First-principles data

Compound; Case; Theory; Remark; Result
gaseous GeH(OH)3; name: trihydroxygermane; G0W0@ωB97X-D3(BJ)//ωB97X-D3(BJ); not checked against measurements; "binding energy of occupied level 9 counted down from the HOMO, degenerate levels counted once 31.0 eV; binding energy of occupied level 10 counted down from the HOMO, degenerate levels counted once 31.8 eV"
gaseous IF3; name: iodine trifluoride; G0W0@ωB97X-D3(BJ)//ωB97X-D3(BJ); not checked against measurements; "binding energy of occupied level 9 counted down from the HOMO, degenerate levels counted once 24.4 eV; binding energy of occupied level 10 counted down from the HOMO, degenerate levels counted once 36.3 eV; binding energy of occupied level 11 counted down from the HOMO, degenerate levels counted once 38.2 eV"